Calculated properties

We ran RPBE on a single Mn adatom at a type-A step edge (square microfacet) of Au(111) and found that its E(step foot) − E(terrace) is -0.713 eV. When a single Ir adatom at a B step (with a triangular microfacet) of fcc Co(111) is calculated with r2SCAN+rVV10 (remark: the adatom is metastable, as it's lower once it enters or rearranges the surface), the E(step foot) − E(terrace) is -0.941 eV.